Formula  Case  Theory  Remark  Result
an N vacancy with added H near the interface of Al2SiO5 on GaN(0001)  0.8 Å into the GaN from interface 2, the N face, (000-1), of GaN against Al2SiO5  TASK  one site in one model; one charge is only metastable; its depth differs with its charge; the same calculation in HSE06 missed its lab check  Et − Ev (0/-1), GaN 3.43 eV; Et − Ev (-1/-2), GaN 3.89 eV
a Ga dangling bond (backed by three N) with added SH near the interface of SiO2 on the polar faces of GaN  0.6 Å into the GaN from interface 1, the Ga face, (0001), of GaN against SiO2  HISS  one site in one model; a metastable level in HSE06; a lower structure may be missing; the passivant also bonds to other atoms; a nearby site is lower; a lower state of another sort isn't counted; its depth differs with its charge; the same calculation in HSE06 missed its lab check  Et − Ev (+2/+1), GaN 1.43 eV; Et − Ev (+1/0), GaN 0.45 eV
missing nitrogen atom with 2 added fluorine atoms near the interface of Si3N4 with the polar faces of GaN  1.4 Å into the GaN from interface 1, the Ga face, (0001), of GaN against Si3N4  HSE  one site in one model; the defect moves or rebonds away from this site; this method missed its lab check  Et − Ev (+1/-1), GaN 3.06 eV